Computed values

When Fe2InO [I41/amd] is calculated with DFT (PBEsol) (remark: not the ground state), the electronic density of states near the Fermi level (within about 0.2 eV) is 1.113 states/eV per atom and the largest single-site spin moment (m<sub>max</sub>) is 2.122 Bohr magnetons.
When cubic PdTe [Fm-3m] is calculated with r2SCAN meta-GGA, the electronic density of states near the Fermi level (within about 0.2 eV) is 0.574 states/eV per atom, the mean Fermi velocity ⟨v<sub>F</sub>⟩ is 9.984 10⁵ m/s, the shear modulus (VRH average) is 26.60 GPa, the Young's modulus E in the Hill approximation is 73.46 GPa, the relative energy E<sub>rel</sub> (reference: P63/mmc structure) is 63.42 meV per atom and the Hill-averaged Poisson ratio is 0.381.